Computed values

| Compound | System | Functional | Remark | Stable charge across the gap of bixbyite In2O3 [e] |
|---|---|---|---|---|
| O vacancy near the interface of a-Al2O3 on In2O3(001) in the bixbyite (Ia-3) structure | a-Al2O3 side, 1.9 Å from interface 2, site with 3 Al nearest neighbors | r²SCAN | one site in one model; shallow levels aren't counted; a lower structure may be missing | 2 |